* adsorbed RuCl₂ on the mixed Ru/Si-terminated (110) surface of CsCl-type RuSi with a precoverage of 14.4 Si atoms per nm², A = 0.97 nm²: rev-vdW-DF2 (remark: the surface itself rearranges; an adsorbed state may be short-lived) minimum adsorbate–surface Ru–Si distance 2.31 Å, minimum adsorbate–surface Cl–Si distance 2.20 Å, d_max(Ru-Cl) within the adsorbate 2.69 Å